DFT-r2SCAN predicts that AgPS₃ (space group C2/m, No. 12) (remark: without LO-TO splitting) has a highest Γ-point phonon frequency of 603 cm⁻¹.
DFT-r2SCAN gives SrAl₂H₂ (space group P3̄m1, No. 164) (remark: without LO-TO splitting) a highest Γ-point phonon frequency of 1471 cm⁻¹.